Zn₃Cd₂S₃Se₂ in R3m, rhombohedral, (112̄0)-oriented surface, 4.0 Å thick film | LDA | E_vac − E_VBM: 6.11 eV
Si₄GeC₃ in P4̄3m, cubic, neutral Ge monovacancy (V_Ge), calculated in a cell of 32 atoms | revPBE (remark: doubtful) | density of states within about 0.4 eV of the Fermi energy: 0.158 states/eV per atom
ordered SnS₀.₅Se₁.₅ in P3m1, trigonal, Sb replacing Sn (Sb_Sn) (next to 6 Se), 1 in every 8 substituted | r2SCAN | calculated energy gap between occupied and unoccupied states: 0.000 eV
Mo₂Zr in I4₁/amd, tetragonal, biaxially strained by -0.8% in the (001) plane | LDA | density of states within about 0.4 eV of the Fermi energy: 0.634 states/eV per atom
C in R3̄, rhombohedral, (101̄1)-oriented surface, 7.1-Å-thick slab passivated with hydrogen | PBE (remark: doubtful: it includes the strain energy of another functional's geometry) | γ (relative to bulk and molecular H₂): -1.606 J m⁻²
ordered Ge₀.₇₅Si₀.₂₅ in P3m1, trigonal, (112̄0)-oriented surface, 8.0-Å-thick slab passivated with hydrogen | PBE | E_vac − E_VBM: 4.74 eV
Th₂SiGeO₈ in I4̄m2, tetragonal | r2SCAN | unit cell dimension a: 7.210 Å | unit-cell edge length c: 6.437 Å
GaIn₃Te₂Se₂ in P3m1, trigonal, Pb replacing In (Pb_In) (next to 1 In and 3 Se), 1 in every 12 substituted | LDA | substitution energy: 1.10 eV
ReMoS₄ in C2/m, monoclinic, atomically thin sheet, 1 ML | PBE+D3(BJ) | ΔH_f: -0.60 eV per atom
ZnBeO₂ in I4̄2d, tetragonal, (110)-oriented surface, 7.6 Å thick film | HSE06@PBE | calculated bandgap energy: 4.37 eV
IrO₂, atomically thin sheet | r2SCAN | unit cell dimension a: 3.128 Å | height difference Δz between the highest and lowest atoms: 1.805 Å
Si3Ge5 in Pmm2, neutral Ge vacancy (site 3 of 4), under +0.75% of biaxial strain in the (100) plane ({110} on the underlying cubic axes), 32-atom cell | optB88-vdW | calculated energy gap between occupied and unoccupied states: 0.000 eV